Simulation summary

ordered Ba0.5Sr0.5CuO4 in P1, no. 1 / SCAN (remark: doubtful: it includes the strain energy of another functional's geometry) / energy of mixing from BaCuO4 and SrCuO4 in the P-1 structure 8.406 meV/atom